Formula & Symmetry & Method & Remark & Maximum local magnetic moment [Bohr magnetons] & Magnetisation μ$_{0M}$ [T] & abs((N_↑ − N_↓)/(N_↑ + N_↓)) at E$_F$ [%] & Lowest energy among non-FM spin configurations, referenced to FM [meV per magnetic atom] \\
\hline
Fe$_9$Co$_6$B$_2$ & I4$_1$/amd & r²SCAN & - & 3.10 & 2.30 & 13 & 6 \\
Fe$_3$CoSi$_8$ & C2/m & r²SCAN & - & 0.55 & 0.08 & 99 & 7 \\
Ta2Mn & I4/mcm & r²SCAN & - & 1.97 & 0.33 & 15 & 48.4 \\
Fe$_2$Co$_6$H & Fm$\bar{3}$m & r²SCAN & - & 3.01 & 2.06 & 62 & 169 \\
HfCoNi2Be2 & Cmmm & r²SCAN & - & 0.83 & 0.00 & 0.00 & -13.8 \\
Ru$_2$ZnAl & Fm$\bar{3}$m & r²SCAN & the magnetic order is undecided & 0.55 & 0.25 & 31 & 1 \\
Sc$_6$Ga$_2$C & Fm$\bar{3}$m & r²SCAN & the magnetic order is undecided & 0.09 & 0.07 & 25 & 2 \\
YSc$_2$Hf$_6$Al$_3$ & P4/mmm & r²SCAN & - & 0.28 & 0.00 & 0.00 & -6 \\